DFT results

At the scalar-relativistic ωB97M-V level, an isolated pair of neutral K and Bi atoms (lowest electronic state found, classical scattering by the repulsive part of the potential, by centre-of-mass energy) (remark: not checked against measurements) shows a momentum-transfer cross section (at 100 eV) of 5.17 Å², a momentum-transfer cross section (at 300 eV) of 3.09 Å², a momentum-transfer cross section (at 1000 eV) of 1.62 Å² and a momentum-transfer cross section (at 3000 eV) of 0.831 Å².
According to CCSD(T)//ωB97X-D3(BJ), the electron-induced cleavage of a free SiF2(NH2)2 molecule into neutral SiF2(NH2), the NH2⁺ fragment ion and 2 outgoing electrons (remark: not checked against measurements) has a thermochemical threshold energy at 0 K of 16.19 eV.
At the r2SCAN level, a random fcc Al0.667Zn0.333 alloy shows a lattice constant a of 3.965 Å, a mean Al-Al bond length of 2.813 Å, a mean Al-Zn bond length of 2.798 Å and a mean Zn-Zn bond length of 2.787 Å.
According to transition-state theory on rev-vdW-DF2//r2SCAN+rVV10, tetrakis(tert-butoxo)hafnium adsorbed on a full inhibitor layer of acetylacetone (enol) (bound by Hacac → C5H7O2* + ½ H2; 2.7 per nm²) on clean W(110) (1.48 nm² cell, gas at 10 Pa) (remark: not checked against measurements; with estimated vibrations) has a log10 of the equilibrium fractional coverage by the intact molecule, ignoring reactions (250 °C) of -11.0.
According to r2SCAN, Li interstitial in a-TaN (relaxed from the largest voids, mean over sites) (remark: not checked against measurements; a learned potential made the glass; the glass settled further at some sites) has a solution energy (against bulk Li) of -0.72 eV.
At the ωB97M(2) with measured sublimation enthalpies level, the reaction Ru(acac)2(CO)2(g) + 2 CH3CH2OH(g) → Ru(s) + 2 CH3CHO(g) + 9/2 C2H4(g) + 3 CO2(g) (acac: acetylacetonate) (remark: the same calculation in ωB97M-V missed its lab check) shows a reaction enthalpy at 298 K of 3.47 eV.
At the CCSD(T)//ωB97X-D3(BJ) level, the gas-phase dissociation HCl → Cl + H (remark: not checked against measurements) shows a bond dissociation energy at 0 K of 4.36 eV.
According to r2SCAN+rVV10, an N atom (in F5H5HfN3W; bonded to 3 H and Hf; donating an H bond to F, donating an H bond to N) of the adsorbed product of the step Hf-N-H* + WF6 → Hf-N-WF5* + HF (earlier: HfCl4 binds at N-H and loses Cl as HCl, then NH3 replaces the grafted group's Cl with NH2, releasing HCl (three times)) on β-Si3N4(0001) (6.0 NH2/nm², 6.0 NH/nm²) (coverage 0.67 per nm²) (remark: the product may have lower forms) has a shortest bond length N-H of 1.01 Å, a longest bond length N-H of 1.03 Å, a bond length N-Hf of 2.33 Å, a hydrogen-bond length from H to its acceptor (donated to N) of 2.08 Å, a hydrogen-bond length from H to its acceptor (donated to F) of 1.95 Å and a height above the adsorbate-free surface's top heavy atom of 2.1 Å.
According to HSE06 on r2SCAN geometries, an O atom (bonded to 2 In, 1 Ga and 1 Zn; 3.03 Å from the defect) at an O vacancy holding one H (charge +1; as H on metal; the missing O was bonded to 1 In, 1 Ga and 1 Zn; nearest metals Ga at 1.7 Å, Zn at 2.0 Å, In at 2.3 Å, Ga at 2.8 Å and Ga at 3.3 Å) in amorphous InGaZnO4 of low density (5.53 g/cm³) (remark: such values missed their lab check; a learned potential made the glass; includes a lasting rearrangement of the glass) has a quadrupole coupling C_Q of ¹⁷O of -1.75 MHz.
According to r2SCAN ΔSCF on r2SCAN+rVV10 geometries, a surface Si atom (bonded to 3 Si, and to Hf of the adsorbate; 0.1 Å below the adsorbate-free surface's top heavy atom; one of 2 alike) beside intact adsorbed HfCl4 on clean Si(100)-p(2×2) with buckled dimers (coverage 0.85 per nm²) (remark: its lab check passed, but had no case like this; at best metastable, as a reacted form is lower) has a core-level Si 2p3/2 binding energy (from the vacuum level of the adsorbate-free surface, calibrated to one measured line) of 103.82 eV, a core-level Si 2p3/2 binding-energy shift (relative to the substrate's own line) of -0.42 eV, an initial-state part of the Si 2p3/2 shift (relative to the substrate's own line) of -0.39 eV and a final-state (screening) part of the Si 2p3/2 shift (relative to the substrate's own line) of -0.03 eV.
At the scalar-relativistic CCSD(T) level, the Te–La pair (neutral atoms, isolated) (lowest electronic state found, relative to the separate atoms) (remark: not checked against measurements) shows an interaction energy (0.4 Å apart) of 7252.7 eV, an interaction energy (0.45 Å apart) of 5188.9 eV, an interaction energy (0.5 Å apart) of 3789.4 eV, an interaction energy (0.6 Å apart) of 2079.2 eV, an interaction energy (0.7 Å apart) of 1256.0 eV and an interaction energy (0.8 Å apart) of 794.9 eV.
At the r2SCAN level, Ge:Te (Fd-3m, [Te] = 8.1×10²⁰ cm⁻³, 1.85% of Ge sites) (periodic array of neutral dopants, at the undoped r2SCAN lattice) (remark: not checked against measurements; rough, as the carriers share unlike valleys) shows a computed change in the band gap from the dopants' lattice strain alone of -0.060 eV.